First-principles data

formula & case & functional & remark & result \\
\hline
restructured bare (001) surface of monoclinic HfO$_2$ following uptake of 5.7 HCl per nm² & reaction HCl(g) → HCl(surface, split or whole), 1.05 nm² slab cell & HSE06//r²SCAN+rVV10 & not checked against measurements; a rebuilt layer, which a real surface needn't reach & average ΔE of reaction over the coverage range from zero to the present coverage -1.40 eV; average reaction energy from 2.8 per nm² to this coverage -0.99 eV \\
Si(110):H with one H on every top-layer Si atom, after uptake of 1.6 HF per nm² & reaction HF(g) → HF(surface, split or whole), 1.25 nm² slab cell & RPBE//r²SCAN+rVV10 & r2SCAN+rVV10 missed its lab check on metals; a rebuilt layer, which a real surface needn't reach & average ΔE of reaction over the coverage range from zero to the present coverage -0.63 eV; average reaction energy from 0.8 per nm² to this coverage -0.86 eV \\
AlN(10-10), with one NH2 on each top Al and one H on each top N, after replacing 1.1 NH2 per nm² by Cl & reaction NH2(surface) + 1/2 Cl2(g) → Cl(surface) + 1/2 N2(g) + H2(g), 0.93 nm² slab cell & rev-vdW-DF2//r²SCAN+rVV10 & not checked against measurements & average ΔE of reaction over the coverage range from zero to the present coverage -1.00 eV \\
aluminum (100) surface, bare before adsorption, with 9.4 × 10¹⁴ F atoms/cm² adsorbed & reaction HF(g) → F(surface) + 1/2 H2(g), 1.27 nm² slab cell & r²SCAN+rVV10 & this method missed its lab check; a rebuilt layer, which a real surface needn't reach & average ΔE of reaction over the coverage range from zero to the present coverage -1.97 eV \\
initially bare TiN(100), after replacing 11.2 N per nm² by 2 O each & reaction N(surface) + 2 H2O(g) → 2 O(surface) + NH3(g) + 1/2 H2(g), 0.71 nm² slab cell & r²SCAN+rVV10 & not checked against measurements; a rebuilt layer, which a real surface needn't reach & average ΔE of reaction over the coverage range from zero to the present coverage -2.36 eV; average reaction energy from 8.4 per nm² to this coverage -2.36 eV \\
initially bare Cu(111), after adsorbing 9.1 F per nm² & reaction HF(g) → F(surface) + 1/2 H2(g), 0.66 nm² cell & r²SCAN+rVV10 & this method missed its lab check & average ΔE of reaction over the coverage range from zero to the present coverage -0.28 eV \\
initially clean wurtzite ZnO (10$\bar{1}$0) with 4.5 O per nm² replaced by Br at 2 Br per O & reaction O(surface) + Br2(g) → 2 Br(surface) + 1/2 O2(g), 1.34 nm² slab cell & RPBE//r²SCAN+rVV10 & not checked against measurements; a rebuilt layer, which a real surface needn't reach & average ΔE of reaction over the coverage range from zero to the present coverage -0.38 eV \\
(0001) surface of α-Al$_2$O$_3$ with 15.3 HF per nm² adsorbed on the clean surface & reaction HF(g) → HF(surface, split or whole), 1.37 nm² slab cell & rev-vdW-DF2//r²SCAN+rVV10 & not checked against measurements; a rebuilt layer, which a real surface needn't reach & average ΔE of reaction over the coverage range from zero to the present coverage -1.48 eV; average reaction energy from 10.2 per nm² to this coverage -0.92 eV \\